DFT results

GGA-PBE gives tetragonal Al₇Cu₃Co₂Ru₂ (space group P4mm, no. 99) (under biaxial strain of +0.8% in the (001) plane) an out-of-plane strain ε⊥ for the (001) orientation of -0.971 %. GGA-PBEsol predicts that tetragonal Mg₃F₂Br₄ (space group I4/mmm, no. 139) (under biaxial strain of -1.2% in the (001) plane) has an out-of-plane strain ε⊥ for the (001) orientation of 0.189 %. GGA-PBEsol predicts that LaYAl2O6 (space group I-42m) (-2.4% biaxial strain in the (001) plane) has an out-of-plane strain ε⊥ for the (001) orientation of 1.876 %. r²SCAN gives tetragonal Pd₂CaAs₂ (space group I4/mmm, no. 139) (under biaxial strain of -1.5% in the (001) plane) an out-of-plane strain ε⊥ for the (001) orientation of 1.638 %. PBE+D3(BJ) gives tetragonal AgSbF₂Br₂ (space group P4mm, no. 99) (under biaxial strain of -1% in the (001) plane) an out-of-plane strain ε⊥ for the (001) orientation of 1.780 %. GGA-PBEsol gives tetragonal ordered Sn₀.₅Ge₀.₅O₂ (space group I4₁md, no. 109) (under biaxial strain of +3% in the (001) plane) an out-of-plane strain ε⊥ for the (001) orientation of -1.669 %. GGA-PBEsol gives tetragonal Ru2Si3 (space group P-4c2) (+0.75% biaxial strain in the (001) plane) an out-of-plane strain ε⊥ for the (001) orientation of -0.617 %. GGA-PBEsol predicts that tetragonal Sn₃Sr₂BaO₉ (space group P4/mmm, no. 123) (under biaxial strain of -1.5% in the (001) plane) has an out-of-plane strain ε⊥ for the (001) orientation of 0.871 %. GGA-PBE gives orthorhombic CuBa₂Tl₂O₆ (space group Cmce, no. 64) (under biaxial strain of -1.6% in the (001) plane) (remark: doubtful) an out-of-plane strain ε⊥ for the (001) orientation of 1.358 %. GGA-PBE gives tetragonal MnO₂ (space group P4₂nm, no. 102) (under biaxial strain of -3% in the (001) plane) an out-of-plane strain ε⊥ for the (001) orientation of 2.424 %. GGA-PBE gives tetragonal FeNi (space group P4mm, no. 99) (under biaxial strain of -0.5% in the (001) plane) an out-of-plane strain ε⊥ for the (001) orientation of 0.516 %. GGA-PBEsol gives tetragonal ordered HgS₀.₇₅Te₀.₂₅ (space group I-42m, no. 121) (under biaxial strain of +1.2% in the (001) plane) an out-of-plane strain ε⊥ for the (001) orientation of -1.834 %. GGA-PBEsol gives MnFeNi2 (space group P4/mmm) (-2% biaxial strain in the (001) plane) an out-of-plane strain ε⊥ for the (001) orientation of 1.896 %. GGA-PBEsol gives tetragonal NbTiSr₂O₆ (space group I4/m, no. 87) (under biaxial strain of -1.5% in the (001) plane) an out-of-plane strain ε⊥ for the (001) orientation of 1.024 %. r²SCAN gives tetragonal Ga₂Th (space group I4₁/amd, no. 141) (under biaxial strain of +1.6% in the (001) plane) an out-of-plane strain ε⊥ for the (001) orientation of -0.835 %. r²SCAN gives tetragonal Ruddlesden-Popper Hf₂Sr₃O₇ (space group I4/mmm, no. 139) (under biaxial strain of -1.6% in the (001) plane) an out-of-plane strain ε⊥ for the (001) orientation of 0.908 %.